First-principles data

2H-MoSe2 (P63/mmc) with Nb on 3.12% of the Mo sites (5.0×10²⁰ cm⁻³), bulk layered crystal, periodic array of neutral dopants, at the undoped r2SCAN+rVV10 lattice, no spin-orbit coupling by LAK on r2SCAN+rVV10 geometries (remark: not checked against measurements) -> Fermi level depth below the valence band maximum (undoped host, rigid-band approximation, same hole concentration) 0.244 eV, rigid-band density of states at the Fermi level of the undoped host at the same hole concentration 3.2e+21 per eV per cm³
SiGe (F-43m) at a substitutional Al doping level of 8.7×10²⁰ cm⁻³ (Si-site dopant fraction x = 3.7%), ordered alloy, periodic array of neutral dopants, at the undoped r2SCAN lattice, no spin-orbit coupling by TASK on r2SCAN geometries (remark: not checked against measurements) -> Fermi level depth below the valence band maximum (undoped host, rigid-band approximation, same hole concentration) 0.364 eV, rigid-band density of states at the Fermi level of the undoped host at the same hole concentration 3.9e+21 per eV per cm³
2H-WS2 (P63/mmc) with a substitutional Nb_W density of 7.7×10²⁰ cm⁻³ (4.17% of the W sublattice), bulk layered crystal, periodic array of neutral dopants, at the undoped r2SCAN+rVV10 lattice, no spin-orbit coupling by r2SCAN on r2SCAN+rVV10 geometries (remark: not checked against measurements) -> E_VBM − E_F of the pure host at equal hole concentration with a homogeneous compensating background charge 0.423 eV
SiGe (F-43m) with Ga on 6.25% of the Si sites (1.5×10²¹ cm⁻³), ordered alloy, periodic array of neutral dopants, at the undoped r2SCAN lattice, no spin-orbit coupling by LAK on r2SCAN geometries (remark: not checked against measurements) -> E_VBM − E_F of the pure host at equal hole concentration with a homogeneous compensating background charge 0.440 eV